Computed values

formula; symmetry; theory; volume per atom [Å^3/atom]
Zn5Al; P63/mmc; PBEsol; 14.5